compound; space group; method; result
orthorhombic Ta3FeB7; Cmcm; r2SCAN meta-GGA; "unscreened plasma energy of free electrons 3.55 eV; least unscreened plasma energy over polarisations 3.25 eV; plasmonic quality −ε1/ε2 at 633 nm 0.19; sunlight absorbed by an opaque piece 37 %; daylight through a 10 nm film 19 %; width of hyperbolic range 0.00 eV"
Sc2Ni3Al5; Cmc21; r2SCAN meta-GGA; "unscreened plasma energy of free electrons 3.62 eV; least unscreened plasma energy over polarisations 1.96 eV; lowest plasmon 16.27 eV; plasmonic quality −ε1/ε2 at 633 nm 0.03; sunlight absorbed by an opaque piece 40 %; daylight through a 10 nm film 24 %"
cubic Mn3Sn; Fm-3m; r2SCAN meta-GGA; "unscreened plasma energy of free electrons 3.21 eV; lowest plasmon 14.30 eV; sunlight absorbed by an opaque piece 50 %; daylight through a 10 nm film 32 %; mean interband ε2 from 800 to 2500 nm 26"
tetragonal CoAgZn2; P4/mmm; r2SCAN meta-GGA; "unscreened plasma energy of free electrons 5.27 eV; least unscreened plasma energy over polarisations 4.02 eV; lowest plasmon 12.03 eV; plasmonic quality −ε1/ε2 at 633 nm 0.42; sunlight absorbed by an opaque piece 37 %; daylight through a 10 nm film 22 %"
monoclinic MgAu2Zn2Ga2; C2/m; r2SCAN meta-GGA; "unscreened plasma energy of free electrons 7.56 eV; least unscreened plasma energy over polarisations 7.21 eV; lowest plasmon 13.39 eV; plasmonic quality −ε1/ε2 at 633 nm 0.10; sunlight absorbed by an opaque piece 29 %; daylight through a 10 nm film 15 %"
TmPt2B; P6222; r2SCAN meta-GGA; "unscreened plasma energy of free electrons 1.66 eV; least unscreened plasma energy over polarisations 1.33 eV; lowest plasmon 12.41 eV; sunlight absorbed by an opaque piece 47 %; daylight through a 10 nm film 24 %; width of hyperbolic range 0.00 eV"
rhombohedral BaSr2; R-3m; r2SCAN meta-GGA; "unscreened plasma energy of free electrons 1.74 eV; lowest plasmon 4.82 eV; width of clear window above plasmon 0.00 eV; plasmonic quality −ε1/ε2 at 633 nm 0.51; sunlight absorbed by an opaque piece 44 %; daylight through a 10 nm film 45 %"
tetragonal NiRhAl2; P4/mmm; r2SCAN meta-GGA; "unscreened plasma energy of free electrons 5.38 eV; least unscreened plasma energy over polarisations 5.13 eV; lowest plasmon 20.31 eV; plasmonic quality −ε1/ε2 at 633 nm 0.20; sunlight absorbed by an opaque piece 41 %; daylight through a 10 nm film 38 %"
tetragonal Ti2SiSb3; P-4m2; r2SCAN meta-GGA; "unscreened plasma energy of free electrons 2.92 eV; least unscreened plasma energy over polarisations 1.52 eV; lowest plasmon 17.39 eV; sunlight absorbed by an opaque piece 46 %; daylight through a 10 nm film 13 %; width of hyperbolic range 0.00 eV"
orthorhombic CsPd2Bi; Pmmn; r2SCAN+rVV10; "unscreened plasma energy of free electrons 3.99 eV; least unscreened plasma energy over polarisations 0.67 eV; lowest plasmon 17.67 eV; sunlight absorbed by an opaque piece 55 %; daylight through a 10 nm film 53 %; width of hyperbolic range 1.47 eV"
rhombohedral Ba3Pt2; R-3m; r2SCAN+rVV10; "unscreened plasma energy of free electrons 2.55 eV; lowest plasmon 5.96 eV; sunlight absorbed by an opaque piece 63 %; daylight through a 10 nm film 57 %; width of hyperbolic range 0.00 eV; mean interband ε2 from 800 to 2500 nm 15"
tetragonal La2PdGa3Ge4; P-4m2; r2SCAN meta-GGA; "unscreened plasma energy of free electrons 4.82 eV; least unscreened plasma energy over polarisations 1.73 eV; lowest plasmon 14.06 eV; plasmonic quality −ε1/ε2 at 633 nm 0.10; sunlight absorbed by an opaque piece 36 %; daylight through a 10 nm film 18 %"
tetragonal RuAgP; P4/nmm; r2SCAN meta-GGA; "unscreened plasma energy of free electrons 3.31 eV; least unscreened plasma energy over polarisations 2.49 eV; lowest plasmon 19.70 eV; sunlight absorbed by an opaque piece 53 %; daylight through a 10 nm film 16 %; width of hyperbolic range 0.04 eV"
monoclinic Y4Zn2In5; P2/m; r2SCAN meta-GGA; "unscreened plasma energy of free electrons 3.78 eV; least unscreened plasma energy over polarisations 2.76 eV; lowest plasmon 12.71 eV; sunlight absorbed by an opaque piece 41 %; daylight through a 10 nm film 24 %; width of hyperbolic range 0.00 eV"
Sc6MgNi2; Immm; r2SCAN meta-GGA; "unscreened plasma energy of free electrons 1.50 eV; least unscreened plasma energy over polarisations 1.34 eV; lowest plasmon 12.76 eV; plasmonic quality −ε1/ε2 at 633 nm 0.21; sunlight absorbed by an opaque piece 42 %; daylight through a 10 nm film 30 %"
hexagonal Hf4C2TeS; P-6m2; r2SCAN meta-GGA; "unscreened plasma energy of free electrons 3.10 eV; least unscreened plasma energy over polarisations 2.29 eV; lowest plasmon 20.10 eV; plasmonic quality −ε1/ε2 at 633 nm 0.18; sunlight absorbed by an opaque piece 48 %; daylight through a 10 nm film 38 %"
tetragonal La2GaSn8; P4/mmm; r2SCAN meta-GGA; "unscreened plasma energy of free electrons 4.71 eV; least unscreened plasma energy over polarisations 3.71 eV; lowest plasmon 13.37 eV; plasmonic quality −ε1/ε2 at 633 nm 0.61; sunlight absorbed by an opaque piece 25 %; daylight through a 10 nm film 16 %"
Sr2Pt4SnBi3; P-4m2; r2SCAN+rVV10; "unscreened plasma energy of free electrons 4.13 eV; least unscreened plasma energy over polarisations 2.37 eV; lowest plasmon 11.66 eV; plasmonic quality −ε1/ε2 at 633 nm 0.27; sunlight absorbed by an opaque piece 42 %; daylight through a 10 nm film 34 %"
MgFeRhPd; F-43m; r2SCAN meta-GGA; "unscreened plasma energy of free electrons 4.73 eV; lowest plasmon 15.83 eV; plasmonic quality −ε1/ε2 at 633 nm 0.01; sunlight absorbed by an opaque piece 41 %; daylight through a 10 nm film 23 %; mean interband ε2 from 800 to 2500 nm 29"
rhombohedral Ca2Y2Au3; R-3m; r2SCAN meta-GGA; "unscreened plasma energy of free electrons 3.50 eV; least unscreened plasma energy over polarisations 3.04 eV; lowest plasmon 3.28 eV; width of clear window above plasmon 0.00 eV; plasmonic quality −ε1/ε2 at 633 nm 1.3; sunlight absorbed by an opaque piece 36 %"
hexagonal PrPt4B; P6/mmm; r2SCAN meta-GGA; "unscreened plasma energy of free electrons 4.00 eV; least unscreened plasma energy over polarisations 2.89 eV; lowest plasmon 12.24 eV; plasmonic quality −ε1/ε2 at 633 nm 0.16; sunlight absorbed by an opaque piece 39 %; daylight through a 10 nm film 20 %"
rhombohedral Sn2Ge4Te7; R-3m; r2SCAN+rVV10; "unscreened plasma energy of free electrons 2.30 eV; least unscreened plasma energy over polarisations 1.49 eV; lowest plasmon 16.03 eV; sunlight absorbed by an opaque piece 43 %; daylight through a 10 nm film 9 %; width of hyperbolic range 0.00 eV"
tetragonal Ca4Al2N; I41/amd; r2SCAN meta-GGA; "unscreened plasma energy of free electrons 2.45 eV; least unscreened plasma energy over polarisations 1.65 eV; lowest plasmon 10.88 eV; sunlight absorbed by an opaque piece 55 %; daylight through a 10 nm film 31 %; width of hyperbolic range 0.02 eV"
Hf4C2BiSe; P-6m2; r2SCAN meta-GGA; "unscreened plasma energy of free electrons 4.58 eV; least unscreened plasma energy over polarisations 2.68 eV; lowest plasmon 19.61 eV; plasmonic quality −ε1/ε2 at 633 nm 0.03; sunlight absorbed by an opaque piece 44 %; daylight through a 10 nm film 30 %"